1. Mg4ZrAg5 [P4/mmm]: DFT (LDA) density of states N(E) averaged over approximately E_F ± 0.2 eV 0.470 states/eV per atom
2. LaRhPdP2 [P4/nmm]: DFT (LDA) density of states N(E) averaged over approximately E_F ± 0.2 eV 0.370 states/eV per atom
3. V2Mo, (110) film, thickness ~11 Å, Ge replacing the outermost V atoms: DFT-PBEsol density of states N(E) averaged over approximately E_F ± 0.2 eV 0.764 states/eV per atom
4. Ag2Te3(010) [Immm], 8.7 Å thick layer: r²SCAN+D3(BJ) density of states N(E) averaged over approximately E_F ± 0.2 eV 0.279 states/eV per atom
5. Nb3Rh7 [C2/m]: HSE12s density of states N(E) averaged over approximately E_F ± 0.2 eV 0.565 states/eV per atom
6. RuRhNi2 [I-4m2], (100) surface, 7.2 Å film: r²SCAN+rVV10 density of states N(E) averaged over approximately E_F ± 0.2 eV 1.667 states/eV per atom
7. RuPt2 [I4/mmm]: DFT (r2SCAN) density of states N(E) averaged over approximately E_F ± 0.2 eV 1.377 states/eV per atom, mean Fermi velocity ⟨v_F⟩ 4.042 10⁵ m/s
8. Sc2NiAl, (110) film, ca. 9 Å thick: DFT-PBEsol density of states N(E) averaged over approximately E_F ± 0.2 eV 0.824 states/eV per atom
9. AuAg6Zn2(001) [C2/m], 9.5 Å thick layer: HISS density of states N(E) averaged over approximately E_F ± 0.2 eV 0.284 states/eV per atom
10. UCuBi2 [P4/nmm], (100) surface, 6.8 Å film: DFT (LDA) (remark: not the ground state) density of states N(E) averaged over approximately E_F ± 0.2 eV 2.779 states/eV per atom, electron spin polarization in an energy window around E_F 83.08 %, maximum spin magnetic moment on a single atom 2.094 Bohr magnetons
11. Ru2CoNi2Al5(110) [P4/mmm], 6.2 Å thick layer: hybrid DFT (HSE06) density of states N(E) averaged over approximately E_F ± 0.2 eV 0.286 states/eV per atom, electron spin polarization in an energy window around E_F 4.39 %, maximum spin magnetic moment on a single atom 1.522 Bohr magnetons
12. Ca2LaIr(110) [Pnma], 8.9 Å thick layer: HSE12s density of states N(E) averaged over approximately E_F ± 0.2 eV 0.673 states/eV per atom
13. TiNi2Al5(100) [I4/mmm], 9.8 Å thick layer: SG4 density of states N(E) averaged over approximately E_F ± 0.2 eV 0.480 states/eV per atom
14. CrP, (100) film, thickness ~9 Å, V replacing the outermost Cr atoms: hybrid DFT (HSE06) density of states N(E) averaged over approximately E_F ± 0.2 eV 0.184 states/eV per atom, electron spin polarization in an energy window around E_F -51.30 %, maximum spin magnetic moment on a single atom 2.143 Bohr magnetons
15. LaCrOSe2(010) [C2/m], 7.7 Å thick layer: DFT-PBEsol density of states N(E) averaged over approximately E_F ± 0.2 eV 0.162 states/eV per atom, electron spin polarization in an energy window around E_F 92.93 %, maximum spin magnetic moment on a single atom 3.195 Bohr magnetons
16. ZrPtSe2Te2 [Cm]: HSE06+D3(BJ) density of states N(E) averaged over approximately E_F ± 0.2 eV 0.066 states/eV per atom